Simulation summary

| compound | symmetry | system | functional | result |
|---|---|---|---|---|
| trigonal Al₅B₂N₈Sc | #156 | - | DFT-HSE06 | calculated energy band gap 3.5 eV |
| orthorhombic Au₄Br₈CdHg | #38 | on the lattice of Ag4CdHgBr8 | DFT-PBEsol | strong optical absorption onset E_onset at 10 μm⁻¹ 2.886 eV; optical reflectivity at a wavelength of 589 nm 20.04 %; RI at 589 nm 2.612; optical extinction coefficient at a wavelength of 589 nm 0.138; RI at 193 nm 1.780; optical extinction coefficient at a wavelength of 193 nm 1.241 |